Calculated properties

Pca2₁ ZrO₂ with 3.12% Al on cation sites and 1.56% F on anion sites, zero stress, single Zr₃₁AlO₆₃F SQS, homogeneous polarization switching via Pbcm, O ions crossing the cation planes
functional: DFT (LDA)
remark: not checked against measurements
switching barrier: 123.7 meV per formula unit
energy of the reversed state relative to the start, with the dopants left in place: 0.1 meV per formula unit
spontaneous polarization (half the charge switched along c): 68.1 μC/cm²

polar o-Hf₀.₅Zr₀.₅O₂ co-doped on the cation sublattice with Lu (12.5%) and Nb (12.5%), zero stress, single Hf₁₂Zr₁₂Lu₄Nb₄O₆₄ SQS cell, homogeneous polarization switching with polar and spacer layers interchanged
functional: DFT (PBEsol)
remark: not checked against measurements; another path to the same state is lower
switching barrier: 76.6 meV per formula unit

polar orthorhombic (Pca21) ZrO₂ with Y on 6.25% of the cation sites and compensating vacancies on 1.56% of the O sites, (001) thin film, -1% epitaxial strain, one Zr₃₀Y₂O₆₃ SQS supercell, lowest unconstrained path found for ferroelectric switching of 32 f.u.
functional: HSE06 on r2SCAN+rVV10 geometries
remark: not checked against measurements
switching barrier: 26.5 meV per formula unit

polar orthorhombic (Pca21) Hf₀.₅Zr₀.₅O₂ with Gd on 6.25% of the cation sites and compensating vacancies on 1.56% of the O sites, ε = -1% (biaxial), (001) film, Hf₁₅Zr₁₅Gd₂O₆₃ SQS supercell, uniform P reversal along the tetragonal-mediated path
functional: r2SCAN+rVV10
remark: not checked against measurements
switching barrier: 47.8 meV per formula unit
energy of the reversed state relative to the start, with the dopants left in place: 23.0 meV per formula unit
spontaneous polarization (half the charge switched along c): 51.3 μC/cm²

polar orthorhombic (Pca21) HfO2 with Ti on 12.5% of the cation sites, stress-free, one quasi-random Hf28Ti4O64 cell, lowest unconstrained path found for polarization reversal in 32 formula units
functional: DFT (r2SCAN)
remark: not checked against measurements; the saddle is unconfirmed
switching barrier: 19.0 meV per formula unit

ZnO (wurtzite), Mg content 33.3% of cation sites, (0001) thin film, -2% epitaxial strain, one Zn₃₂Mg₁₆O₄₈ SQS supercell, lowest unconstrained path found for ferroelectric switching of 48 f.u.
functional: HSE06 on r2SCAN+rVV10 geometries
remark: not checked against measurements
switching barrier: 57.1 meV per formula unit

wurtzite GaN co-doped with Ca (25% of cation sites) and Ta (12.5% of cation sites), zero stress, one Ga₃₀Ca₁₂Ta₆N₄₈ SQS supercell, best unconstrained minimum-energy path found for switching 48 f.u.
functional: DFT (PBEsol)
remark: not checked against measurements
switching barrier: 52.5 meV per formula unit

polar orthorhombic (Pca21) HfO2 with Ce on 6.25% of the cation sites, (111) film at -1% biaxial strain, one quasi-random Hf30Ce2O64 cell, lowest unconstrained path found for polarization reversal in 32 formula units
functional: DFT (PBEsol)
remark: not checked against measurements
switching barrier: 41.3 meV per formula unit

wurtzite GaN with Gd on 16.7% of the cation sites, stress-free, one quasi-random Ga40Gd8N48 cell, uniform polarization reversal through the layered hexagonal structure
functional: DFT (LDA)
remark: not checked against measurements
switching barrier: 360.9 meV per formula unit
energy of the reversed state relative to the start, with the dopants left in place: 4.2 meV per formula unit

polar orthorhombic (Pca21) ZrO₂ with Zn on 6.25% of the cation sites and compensating vacancies on 3.12% of the O sites, stress-free, one Zr₃₀Zn₂O₆₂ SQS, homogeneous ferroelectric reversal along the tetragonal-mediated path
functional: HSE06 on r2SCAN+rVV10 geometries
remark: not checked against measurements
switching barrier: 14.8 meV per formula unit

polar orthorhombic (Pca21) HfO2 with La on 6.25% of the cation sites and F on 3.12% of the anion sites, stress-free, one quasi-random Hf30La2O62F2 cell, uniform polarization reversal with oxygen crossing the cation planes, through Pbcm
functional: DFT (LDA)
remark: not checked against measurements
switching barrier: 164.7 meV per formula unit
energy of the reversed state relative to the start, with the dopants left in place: 6.5 meV per formula unit
spontaneous polarization (half the charge switched along c): 67.2 μC/cm²

polar orthorhombic (Pca21) ZrO₂ with Mg on 3.12% of the cation sites and compensating vacancies on 1.56% of the O sites, ε = -2% (biaxial), (001) film, Zr₃₁MgO₆₃ SQS supercell, uniform P reversal along the tetragonal-mediated path
functional: DFT (r2SCAN)
remark: not checked against measurements
switching barrier: 33.8 meV per formula unit
energy of the reversed state relative to the start, with the dopants left in place: 9.7 meV per formula unit
spontaneous polarization (half the charge switched along c): 54.3 μC/cm²